DFT results

| compound | system | theory | remark | log10 of the reaction rate per free site in s⁻¹ from the gas at 1 Torr and 100 °C | log10 of the reaction rate per free site in s⁻¹ from the gas at 1 Torr and 200 °C | log10 of the reaction rate per free site in s⁻¹ from the gas at 1 Torr and 300 °C | log10 of the reaction rate per free site in s⁻¹ from the gas at 1 Torr and 400 °C | base-10 logarithm of the rate constant (s⁻¹) at 100 °C, with the adsorbed state as the initial state | base-10 logarithm of the rate constant (s⁻¹) at 200 °C, with the adsorbed state as the initial state |
|---|---|---|---|---|---|---|---|---|---|
| α-cristobalite SiO2(101) with 4.9 single Si-OH groups per nm² | reaction CoCp(CO)2 → Co(C5H5)(CO)* + CO (neutral ligand's displacement), 1.63 nm² surface cell | transition-state theory on r²SCAN+rVV10 | not checked against measurements; the products lie above the transition state | -14.6 | -11.3 | -9.2 | -7.6 | -11.5 | -6.2 |